First-principles data

We ran r2SCAN on InAl2GaAsSb3 (Pm) and found that its E_f is -0.29 eV per atom.

We ran PET-OMAD-S (machine-learned potential) on MgCdGe2P4 (I-4) and found that its E_f is -0.20 eV per atom.